Task: estimate the DFT-r2SCAN result for an AcCu₂Si₂(116) slab (I4/mmm, no. 139).
Answer: electron work function 3.37 eV

Task: estimate the DFT-r2SCAN result for the (0001) surface of La2Ni3 (R-3m).
Answer: electron work function 2.63 eV

Task: estimate the DFT-r2SCAN result for a MgHf₄Nb₆Sn₄C₈(001) slab (P2/m, no. 10).
Answer: electron work function 4.16 eV

Task: estimate the DFT-r2SCAN result for a Hf₃GaSi₂(113) slab (Cmcm, no. 63).
Answer: electron work function 4.34 eV

Task: estimate the r2SCAN+rVV10 result for a CsRbPtGe₂(001) slab (P1̄, no. 2).
Answer: electron work function 1.52 eV

Q: What does DFT-r2SCAN give for a Nb₅NiGe₃(112̄2) slab (P6₃/mcm, no. 193)?
A: The electron work function is 4.25 eV.

Task: estimate the r2SCAN+rVV10 result for the (10-11) surface of K2Ag (P63/mmc).
Answer: electron work function 2.27 eV

Q: What does DFT-PBEsol give for a CsCl-type RuAl(310) slab?
A: The electron work function is 4.27 eV.

Task: estimate the DFT-r2SCAN result for the (221) surface of Ta2ReCo (Fm-3m).
Answer: electron work function 4.12 eV

Q: What does DFT-r2SCAN give for a ZrGeSi(010) slab (Cmcm, no. 63)?
A: The electron work function is 4.19 eV.

Task: estimate the DFT-r2SCAN result for a CsPt₄Si₄(110) slab (I4/m, no. 87).
Answer: electron work function 2.19 eV

Q: What does r2SCAN+rVV10 give for a CsCu₂Sb(001) slab (P4/nmm, no. 129)?
A: The electron work function is 1.27 eV.

Task: estimate the DFT-r2SCAN result for a Sc₃Ag₂Zn₂(103) slab (Immm, no. 71).
Answer: electron work function 3.25 eV

Task: estimate the DFT-r2SCAN result for a VReSi₄(102) slab (P2₁/m, no. 11).
Answer: electron work function 4.59 eV

Task: estimate the DFT-r2SCAN result for an alpha-Ti(112̄2) slab.
Answer: electron work function 3.68 eV
In the lab, Ti (P63/mmc) shows a work function of 4.3 eV.

Q: What does DFT-r2SCAN give for an Y₃Cu₂Al₉(031) slab (Immm, no. 71)?
A: The electron work function is 3.73 eV.

Task: estimate the DFT-r2SCAN result for a FeRh₃Zn₂(0001) slab (P3̄m1, no. 164).
Answer: electron work function 4.57 eV

Q: What does DFT-r2SCAN give for a MgBe₆N₄(101̄0) slab (P3̄m1, no. 164)?
A: The electron work function is 1.78 eV.

Task: estimate the DFT-r2SCAN result for the (012) surface of TiNiCu2 (Pmmn) (no spin).
Answer: electron work function 4.48 eV

Q: What does DFT-r2SCAN give for a NaLuPt₆Au₂B₂(101̄2) slab (P6/mmm, no. 191)?
A: The electron work function is 4.63 eV.

Q: What does DFT-r2SCAN give for the (10-10) surface of LiMnSe2 (P-3m1)?
A: The electron work function is 5.59 eV.

Task: estimate the DFT-r2SCAN result for a Pt₃Ga₂GeSi₃(111) slab (Pcca, no. 54).
Answer: electron work function 4.59 eV

Q: What does DFT-r2SCAN give for a Ga₂Hf₅N₃(011̄5) slab (R3̄m, no. 166)?
A: The electron work function is 3.62 eV.

Task: estimate the DFT-r2SCAN result for a Ni₅Pd₃(0001) slab (R3̄m, no. 166).
Answer: electron work function 4.73 eV